Compound  Case  Theory  Remark  Highest filled level relative to the polar Pca21 phase's (aligned at the anions) [eV]  Lowest empty level relative to the polar Pca21 phase's (aligned at the anions) [eV]
Er-doped antipolar orthorhombic Pbca Hf0.5Zr0.5O2 with 12.5% Er on the cation sites and 3.12% charge-compensating O vacancies on the O sites  relaxed lattice parameters and positions (zero stress), one Hf14Zr14Er4O62 SQS, no configurational averaging  HSE06 on r2SCAN+rVV10 geometries  not checked against measurements; 4f levels left out  -0.08  -0.07
antipolar orthorhombic ZrO2 (Pbca) with 6.25 cat.% Al, 6.25 cat.% Sc and charge-compensating oxygen vacancies (3.12% of O sites)  relaxed lattice parameters and positions (zero stress), one Zr28Al2Sc2O62 SQS, no configurational averaging  HSE06 on r2SCAN+rVV10 geometries  not checked against measurements; a more distorted form of the stress-free polar phase is lower  -0.01  -0.01
Gd-Ta co-doped m-Hf0.5Zr0.5O2 (P21/c), 12.5 cat% Gd and 12.5 cat% Ta  relaxed lattice parameters and positions (zero stress), one Hf12Zr12Gd4Ta4O64 SQS, no configurational averaging  HSE06 on r2SCAN+rVV10 geometries  not checked against measurements; 4f levels left out  -0.02  -0.19
antipolar orthorhombic Pbca ZrO2 with cation fractions of 3.12% indium and 3.12% niobium  relaxed lattice parameters and positions (zero stress), one Zr30InNbO64 SQS, no configurational averaging  HSE06 on r2SCAN+rVV10 geometries  not checked against measurements  -0.13  -0.05
Ca-doped m-HfO2 (P21/c), 9.38 cat% Ca, with 4.69% compensating O vacancies  relaxed lattice parameters and positions (zero stress), one Hf29Ca3O61 SQS, no configurational averaging  HSE06 on r2SCAN+rVV10 geometries  not checked against measurements; the polar phase is strongly distorted; a more distorted form of the stress-free polar phase is lower  0.03  -0.47
non-polar orthorhombic (Pbcn) ZrO2 with In on 12.5% of the cation sites and Ta on 12.5% of the cation sites  stress-free, one quasi-random Zr24In4Ta4O64 cell  HSE06 on r2SCAN+rVV10 geometries  not checked against measurements  -0.28  0.08
antipolar orthorhombic (Pbca) ZrO2 with Te on 6.25% of the cation sites  stress-free, one quasi-random Zr30Te2O64 cell  HSE06 on r2SCAN+rVV10 geometries  not checked against measurements  0.03  -0.20
t-HfO2 (space group P42/nmc) co-doped with 3.12% Y and 3.12% Gd on cation sites plus 1.56% compensating V_O per O site  relaxed lattice parameters and positions (zero stress), one Hf30YGdO63 SQS, no configurational averaging  HSE06 on r2SCAN+rVV10 geometries  not checked against measurements; 4f levels left out  -0.10  1.1
Sb-doped, O-deficient tetragonal Hf0.5Zr0.5O2 (P42/nmc) with Sb on 18.8% of cation sites and compensating vacancies on 4.69% of O sites  relaxed lattice parameters and positions (zero stress), one Hf13Zr13Sb6O61 SQS, no configurational averaging  HSE06 on r2SCAN+rVV10 geometries  not checked against measurements; the tetragonal cell is distorted, and is tetragonal only on average  -0.04  0.34
tetragonal (P42/nmc) Hf0.5Zr0.5O2 with Sc on 12.5% of the cation sites and compensating vacancies on 3.12% of the O sites  stress-free, one quasi-random Hf14Zr14Sc4O62 cell  HSE06 on r2SCAN+rVV10 geometries  not checked against measurements  -0.08  0.39
t-ZrO2 (space group P42/nmc) co-doped with 6.25% Y and 6.25% Gd on cation sites plus 3.12% compensating V_O per O site  relaxed lattice parameters and positions (zero stress), one Zr28Y2Gd2O62 SQS, no configurational averaging  HSE06 on r2SCAN+rVV10 geometries  not checked against measurements; a more distorted form of the stress-free polar phase is lower; 4f levels left out  -0.03  0.55
t-phase Hf0.5Zr0.5O2 (space group P42/nmc) with 18.8 cation% Ti  relaxed lattice parameters and positions (zero stress), one Hf13Zr13Ti6O64 SQS, no configurational averaging  HSE06 on r2SCAN+rVV10 geometries  not checked against measurements; the tetragonal cell is distorted, and is tetragonal only on average  -0.12  0.23
antipolar orthorhombic Hf0.5Zr0.5O2 (Pbca) with 12.5 cat.% La, 6.25 cat.% Ti and charge-compensating oxygen vacancies (3.12% of O sites)  relaxed lattice parameters and positions (zero stress), one Hf13Zr13La4Ti2O62 SQS, no configurational averaging  HSE06 on r2SCAN+rVV10 geometries  not checked against measurements  -0.01  0.38
P21/c monoclinic HfO2 with 3.12% Al and 3.12% Gd cation-site substitution and 1.56% compensating O-site vacancies  relaxed lattice parameters and positions (zero stress), one Hf30AlGdO63 SQS, no configurational averaging  HSE06 on r2SCAN+rVV10 geometries  not checked against measurements; 4f levels left out  -0.02  0.18
tetragonal (P42/nmc) HfO2 with Nd on 12.5% of the cation sites and compensating vacancies on 3.12% of the O sites  stress-free, one quasi-random Hf28Nd4O62 cell  HSE06 on r2SCAN+rVV10 geometries  not checked against measurements; the polar phase is strongly distorted; the tetragonal cell is distorted, and is tetragonal only on average; 4f levels left out  -0.08  0.12
Pbcn-phase HfO2 with Zn substituting 9.38% of the cations, compensated by O vacancies at 4.69% of O sites  relaxed lattice parameters and positions (zero stress), one Hf29Zn3O61 SQS, no configurational averaging  HSE06 on r2SCAN+rVV10 geometries  not checked against measurements  -0.25  -0.27
monoclinic P21/c polymorph of HfO2 doped with aluminum (6.25% of metal sites, each cation plane normal to the polar phase's b axis filled before the adjacent one is started) and compensated by oxygen vacancies (1.56% of oxygen sites)  no applied stress or strain, modeled with a Hf30Al2O63 cell  HSE06 on r2SCAN+rVV10 geometries  not checked against measurements  0.09  0.06
monoclinic P21/c phase of ZrO2 with 12.5% of its cations replaced by Y, one adjacent cation plane after another along the c axis of the polar phase, and 3.12% of its O atoms removed for charge neutrality  no applied stress or strain, modeled with a Zr28Y4O62 cell  HSE06 on r2SCAN+rVV10 geometries  not checked against measurements; the polar phase is strongly distorted  -0.10  -0.20
non-polar orthorhombic (Pbcn) Hf0.5Zr0.5O2 with V on 6.25% of the cation sites and N on 3.12% of the anion sites  stress-free, one quasi-random Hf15Zr15V2O62N2 cell  HSE06 on r2SCAN+rVV10 geometries  not checked against measurements  -0.16  0.10
monoclinic Hf0.25Zr0.75O2, space group P21/c, with Ce substituted on 3.12% of the cation sublattice  relaxed lattice parameters and positions (zero stress), one Zr24Hf7CeO64 SQS, no configurational averaging  HSE06 on r2SCAN+rVV10 geometries  not checked against measurements  0.00  0.06
antipolar orthorhombic (Pbca) HfO2 with Si on 6.25% of the cation sites and uncompensated vacancies on 3.12% of the O sites  stress-free, one quasi-random Hf30Si2O62 cell  HSE06 on r2SCAN+rVV10 geometries  not checked against measurements  -0.40  -0.41
P21/c monoclinic ZrO2 with 12.5% Al and 6.25% Ti cation-site substitution and 3.12% compensating O-site vacancies  relaxed lattice parameters and positions (zero stress), one Zr26Al4Ti2O62 SQS, no configurational averaging  HSE06 on r2SCAN+rVV10 geometries  not checked against measurements  0.05  0.20
yttrium and fluorine co-doped monoclinic Hf0.5Zr0.5O2 (P21/c) with cation-site and anion-site dopant fractions of 6.25% and 3.12% respectively  relaxed lattice parameters and positions (zero stress), one Hf15Zr15Y2O62F2 SQS, no configurational averaging  HSE06 on r2SCAN+rVV10 geometries  not checked against measurements  0.00  -0.24
antipolar orthorhombic (Pbca) ZrO2 with Lu on 12.5% of the cation sites and Nb on 12.5% of the cation sites  stress-free, one quasi-random Zr24Lu4Nb4O64 cell  HSE06 on r2SCAN+rVV10 geometries  not checked against measurements  -0.07  -0.15
non-polar orthorhombic (Pbcn) HfO2 with Ce on 6.25% of the cation sites  stress-free, one quasi-random Hf30Ce2O64 cell  HSE06 on r2SCAN+rVV10 geometries  not checked against measurements  -0.33  -0.13
non-polar orthorhombic (Pbcn) HfO2 with Sc on 12.5% of the cation sites and F on 6.25% of the anion sites  stress-free, one quasi-random Hf28Sc4O60F4 cell  HSE06 on r2SCAN+rVV10 geometries  not checked against measurements  -0.36  0.04
B-doped m-ZrO2 (P21/c), 12.5 cat% B, with 3.12% compensating O vacancies  relaxed lattice parameters and positions (zero stress), one Zr28B4O62 SQS, no configurational averaging  HSE06 on r2SCAN+rVV10 geometries  not checked against measurements; the polar phase is strongly distorted  -0.11  -0.04
nonpolar orthorhombic Pbcn polymorph of HfO2 in which Nb occupies 12.5% of the metal positions and N occupies 6.25% of the anion positions  relaxed lattice parameters and positions (zero stress), one Hf28Nb4O60N4 SQS, no configurational averaging  HSE06 on r2SCAN+rVV10 geometries  not checked against measurements  -0.15  0.40
Fe-doped m-ZrO2 (P21/c), 18.8 cat% Fe, with 4.69% compensating O vacancies  relaxed lattice parameters and positions (zero stress), one Zr26Fe6O61 SQS, no configurational averaging  HSE06 on r2SCAN+rVV10 geometries  not checked against measurements; an electronic state is unsure  -0.03  -0.04
t-Hf0.5Zr0.5O2 (space group P42/nmc) co-doped with 12.5% Al and 6.25% Ce on cation sites plus 3.12% compensating V_O per O site  relaxed lattice parameters and positions (zero stress), one Hf13Zr13Al4Ce2O62 SQS, no configurational averaging  HSE06 on r2SCAN+rVV10 geometries  not checked against measurements; the tetragonal cell is distorted, and is tetragonal only on average  -0.11  0.38
Pbcn-phase Hf0.5Zr0.5O2 with Bi substituting 12.5% of the cations, compensated by O vacancies at 3.12% of O sites  relaxed lattice parameters and positions (zero stress), one Hf14Zr14Bi4O62 SQS, no configurational averaging  HSE06 on r2SCAN+rVV10 geometries  not checked against measurements  -0.14  0.14
antipolar orthorhombic Pbca ZrO2 with cation fractions of 12.5% gallium and 12.5% tantalum  relaxed lattice parameters and positions (zero stress), one Zr24Ga4Ta4O64 SQS, no configurational averaging  HSE06 on r2SCAN+rVV10 geometries  not checked against measurements  -0.10  -0.17